{"formula": "SnLa₆Ge₂", "sg": "Immm", "xc": "DFT (r2SCAN)", "mean Bader basin volume V_Bader of La [Å³]": 30.0, "mean Bader basin volume V_Bader of Sn [Å³]": 45.1, "mean Bader basin volume V_Bader of Ge [Å³]": 29.9}
{"formula": "ZnPt₂", "sg": "P2/m", "xc": "DFT (r2SCAN)", "mean Bader basin volume V_Bader of Pt [Å³]": 16.9, "mean Bader basin volume V_Bader of Zn [Å³]": 10.0}
{"formula": "WLa₂O₆", "sg": "C2/c", "xc": "DFT (r2SCAN)", "mean Bader basin volume V_Bader of La [Å³]": 18.2, "mean Bader basin volume V_Bader of W [Å³]": 9.8, "mean Bader basin volume V_Bader of O [Å³]": 14.3}
{"formula": "Mg2Ga", "sg": "P-62m", "xc": "DFT (r2SCAN)", "mean Bader basin volume V_Bader of Mg [Å³]": 7.7, "mean Bader basin volume V_Bader of Ga [Å³]": 43.9}
{"formula": "Ti₅Se₈", "sg": "C2/m", "xc": "DFT (r2SCAN)", "mean Bader basin volume V_Bader of Ti [Å³]": 10.1, "mean Bader basin volume V_Bader of Se [Å³]": 27.8}
{"formula": "Sn₃PtLa₂", "sg": "Cm", "xc": "DFT (r2SCAN)", "mean Bader basin volume V_Bader of La [Å³]": 24.1, "mean Bader basin volume V_Bader of Pt [Å³]": 28.0, "mean Bader basin volume V_Bader of Sn [Å³]": 27.9}
{"formula": "VLa₇O₇Se₅", "sg": "Cmcm", "xc": "DFT (r2SCAN)", "mean Bader basin volume V_Bader of La [Å³]": 20.1, "mean Bader basin volume V_Bader of V [Å³]": 10.2, "mean Bader basin volume V_Bader of O [Å³]": 13.9, "mean Bader basin volume V_Bader of Se [Å³]": 33.9}
{"formula": "WSCl₄ (tungsten thiotetrachloride)", "sg": "P1̄", "xc": "r²SCAN+U+rVV10", "mean Bader basin volume V_Bader of W [Å³]": 12.1, "mean Bader basin volume V_Bader of S [Å³]": 28.7, "mean Bader basin volume V_Bader of Cl [Å³]": 28.2}
{"formula": "Hf₂N₂S", "sg": "P3̄m1", "xc": "DFT (r2SCAN)", "mean Bader basin volume V_Bader of Hf [Å³]": 11.1, "mean Bader basin volume V_Bader of N [Å³]": 13.0, "mean Bader basin volume V_Bader of S [Å³]": 23.0}
{"formula": "V₃SBr₆Cl", "sg": "Cm", "xc": "r²SCAN+U+rVV10", "mean Bader basin volume V_Bader of V [Å³]": 10.1, "mean Bader basin volume V_Bader of S [Å³]": 26.9, "mean Bader basin volume V_Bader of Br [Å³]": 31.7, "mean Bader basin volume V_Bader of Cl [Å³]": 26.3}
{"formula": "Au₅Pt₂Ba₄", "sg": "P2/m", "xc": "DFT (r2SCAN)", "mean Bader basin volume V_Bader of Ba [Å³]": 26.2, "mean Bader basin volume V_Bader of Pt [Å³]": 27.3, "mean Bader basin volume V_Bader of Au [Å³]": 31.4}
{"formula": "Al₂HfGe", "sg": "I4/mmm", "xc": "DFT (r2SCAN)", "mean Bader basin volume V_Bader of Hf [Å³]": 15.6, "mean Bader basin volume V_Bader of Al [Å³]": 15.4, "mean Bader basin volume V_Bader of Ge [Å³]": 21.2}